[DFT-r2SCAN] palladium monosilicide (PdSi) (space group Pnma, #62), MnP-type, b < a < c, (101)[010] shear, all other stress components relaxed (remark: this method missed its lab check): theoretical shear strength at the first true-stress peak = 9.60 GPa, τ_ideal/G = 0.114
[binary-encounter-Bethe (BEB) theory on G0W0 levels//ωB97X-D3(BJ)] gaseous PCl2(SH), name: dichloro(sulfanyl)phosphine (remark: not checked against measurements): electron energy at the ionization cross section maximum = 64 eV
[DFT-HSE06] beta-gallia, point defect Mo_Ga, charge +1, spin 1, on the Ga site with 6 O at a mean 2.00 Å, about C1 symmetry, nucleus: Ga with 6 O at 1.92 to 2.12 Å, 3.12 Å from the atom with the most spin: e²qQ/h for ⁶⁹Ga = 10.1 MHz, η = 0.16, integrated spin magnetization in the atom's Voronoi volume = 0.009 electrons, atomic s spin population ρs (PAW sphere) = 0.007 electrons, integrated p spin density inside the atomic PAW sphere = 0.003 electrons, d-orbital spin population in the atom's PAW sphere = 0.001 electrons
[r²SCAN+rVV10] α-cristobalite SiO2(101) with 4.9 single silanols per nm², gain peak (mostly the symmetric C-H stretch of CH3 bonded to N) in the infrared difference spectrum (after less before, reacting groups only, field normal to the surface, 20 cm-1 line width) of the step Al-O-H* + Hf(NMe2)4 → Al-O-Hf(NMe2)3* + HNMe2 (earlier: AlMe3 monomer binds at O-H and loses Me as CH4, then H2O replaces the grafted group's Me with OH, releasing CH4 (twice)), 1.6 nm² cell (remark: not checked against measurements; the product may have lower forms): increase in infrared intensity per cell (equivalent single line of the same height) = 140 km/mol
[DFT-r2SCAN] Ga-Zn-O in the amorphous phase (Ga:Zn at. ratio 2:1), Ga atom (neighbours O at 1.80, 1.82, 1.86 and 1.88 Å; nearest metal Zn at 2.72 Å; 4.77 Å from the defect) at an O vacancy holding one H (charge 0; as H on metal; the missing O was bonded to 2 Ga and 2 Zn; nearest metals Ga at 1.8 Å, Ga at 2.0 Å, Zn at 2.1 Å, Zn at 2.7 Å and Zn at 2.8 Å) (remark: a learned potential made the glass; this form is never the stable one in HSE06): s contribution to the local spin moment in the PAW sphere = 0.003 electrons, p component of the local spin magnetization in the PAW sphere = 0.002 electrons, d-projected spin population within the atomic PAW sphere = 0.001 electrons
[r²SCAN+rVV10] bare β-Si3N4(0001), reaction SiH3* → SiH2* + H* (further dissociation; following SiH3(NiPr2) → SiH3* + NiPr2*; the grafted Si is bonded to one N of the surface), 1.50 nm² supercell (remark: not checked against measurements): reaction barrier = 0.54 eV, Ea,rev = 0.15 eV
[rev-vdW-DF2 on r²SCAN+rVV10 geometries] SiOₓ (amorphous, x = 1.75, cell formula Si₄₀O₇₀), reaction Si-Si + NH3 → Si-NH2 + H-Si of one molecule with one Si-Si bond, representative site, bond length 2.31 Å, first shell of attacked Si: 3 O + 1 Si, first shell of leaving Si: 3 O + 1 Si at 104°, 112°, 113° to the bond (remark: the same calculation in r2SCAN+rVV10 missed its lab check on reaction energies; the glass is a bond-switching model): reaction energy relative to the gas-phase molecule and the pristine glass (negative = exothermic) = 0.59 eV
[DFT-HSE06] zincite (zinc monoxide), Tc atom occupying a Zn lattice site, total magnetic moment 2 μB for q = +3 and 1 μB for q = +2 (remark: the spin is unsure): (+3/+2) thermodynamic transition level above the valence band edge = 1.31 eV, (+3/+2) thermodynamic transition level below the conduction band edge = 1.23 eV